First-principles data

Task: estimate the r²SCAN result for an O atom (bonded to 1 In and 2 Ga at 1.86 to 2.10 Å) in non-crystalline InGaZnO4 formed by cooling at 3 kelvin per picosecond (defect-free, melt-quenched sample 7) (remark: such values missed their lab check; a learned potential made the glass).
Answer: oxygen-17 quadrupolar coupling C_Q 4.78 MHz and electric-field-gradient (EFG) asymmetry η 0.33